First-principles data

baddeleyite-type hafnium dioxide, Br incorporated on the O sublattice (Br(O)), charge 0, spin 1/2, on the O site with 3 Hf at a mean 2.08 Å, about C1 symmetry, nucleus: O with 4 Hf at 2.12 to 2.21 Å, 2.12 Å from the atom with the most spin by PBEsol on HSE06 geometries => isotropic ¹⁷O hyperfine constant A_iso 0.95 MHz, axial component of the ¹⁷O hyperfine tensor, (A∥ − A_iso)/2 -2.65 MHz, ¹⁷O NQCC -1.00 MHz, atomic spin population (Voronoi partitioning) 0.038 electrons
α-Al2O3 (space group R-3c), F on O's site next to F on O's site, charge +1, spin 1/2, about C2 symmetry, nucleus: O with 4 Al at 1.86 to 1.99 Å, 1.99 Å from the atom with the most spin by DD-PBE0 on HSE06 geometries (remark: this charge is never the stable one) => isotropic ¹⁷O hyperfine constant A_iso -169 MHz, axial component of the ¹⁷O hyperfine tensor, (A∥ − A_iso)/2 -13.4 MHz, ¹⁷O NQCC 2.08 MHz, atomic spin population (Voronoi partitioning) 0.101 electrons
m-zirconium oxide, interstitial O complexed with Ge incorporated on the Zr sublattice (O(i)–Ge(Zr)), charge +1, spin 1/2, about C1 symmetry, nucleus: O with 3 Zr at 2.05 to 2.15 Å, 2.98 Å from the atom with the most spin by DFT-HSE06 => isotropic ¹⁷O hyperfine constant A_iso -6.83 MHz, axial component of the ¹⁷O hyperfine tensor, (A∥ − A_iso)/2 -5.74 MHz, ¹⁷O NQCC 2.06 MHz, asymmetry parameter η 0.21, atomic spin population (Voronoi partitioning) 0.031 electrons, s contribution to the site's PAW-sphere spin magnetisation 0.001 electrons